Calculated properties

B2 C4 Cs1 N1 (space group Amm2, orthorhombic), (100) surface; r²SCAN; surface energy σ: 0.3 J/m^2
CsInO2 (space group I-42d), (101) surface, another cut; r²SCAN; surface energy σ: 0.8 J/m^2
Ca1 La1 Li1 O6 Te1 (space group Pc, monoclinic), (011) surface; r²SCAN; surface energy σ: 0.9 J/m^2
GdCu11AlNb3O16 (space group P1), (01-1) surface; r²SCAN (remark: may be polar); surface energy σ: 0.6 J/m^2
gallium ferrite (FeGaO3) (space group R-3, rhombohedral), (10-14) surface; r²SCAN; surface energy σ: 1.4 J/m^2
Ca3CdSe4 (space group Pm-3m), (110) surface; r2SCAN+rVV10; surface energy σ: 0.7 J/m^2
Si1 W1 (space group P213, cubic), (221) surface; r²SCAN; surface energy σ: 2.6 J/m^2
Ge2 Se1 Te1 (space group Pmc21, orthorhombic), (010) surface; r2SCAN+rVV10; surface energy σ: 0.3 J/m^2
pararammelsbergite (nickel diarsenide), (100) surface, without spin polarization; r²SCAN; surface energy σ: 1.1 J/m^2
Bi1 Th1 Zr1 (space group P4/nmm, tetragonal), (112) surface; r2SCAN+rVV10; surface energy σ: 1.4 J/m^2
Ca1 H2 O4 Sr1 (space group C2/m, monoclinic), (11-3) surface; r²SCAN; surface energy σ: 0.4 J/m^2
Zr2Be4H3 (space group P6/mmm), (30-31) surface; r²SCAN; surface energy σ: 2.1 J/m^2